alpha-AlF3 (R-3c), Mg on Al's site, in the growth that favours it most, with chemical potentials relative to the elements of -9.34 eV for Mg and -12.23 eV for Al by r2SCAN with HSE06 band edges (remark: not checked against measurements) → ΔE<sub>f</sub>(q = -1) with the Fermi energy at the VBM 4.27 eV, ΔH<sub>f</sub> (E<sub>F</sub> = E<sub>VBM</sub> + E<sub>g</sub>/2) -0.99 eV
B-doped Ru(0001) (one substitutional B in the topmost layer) by BEEF-vdW on rescaled rev-vdW-DF2 geometries (remark: the same calculation in rev-vdW-DF2 missed its lab check on pure metals) → substitutional impurity formation energy (μ_B set by gaseous BH<sub>3</sub> minus 3/2 H<sub>2</sub>, μ_Ru by bulk solid Ru) -0.25 eV, segregation energy relative to the equivalent site 4.2 Å below the surface (negative if this site is favored) -1.38 eV
O-covered Al(100) at a coverage of 12.6 O atoms/nm², starting from the clean surface, removal of one surface atom as AlO(g), surface area of 1.27 nm² per cell by RPBE//r2SCAN+rVV10 (remark: not checked against measurements; a rebuilt layer, which a real surface needn't reach; an upper bound) → energy required for removal at the least strongly held site found, any ligands being taken from the surface 5.36 eV
InN (P63mc), Sn on N's site at the inversion domain boundary of the type IDB* on (10-10), charge -1 by PBEsol on r2SCAN geometries (remark: not checked against measurements) → E<sub>seg</sub> at the site nearest the fault plane, negative for binding 0.092 eV, segregation energy at the lowest-energy site near the fault (negative = bound) 0.016 eV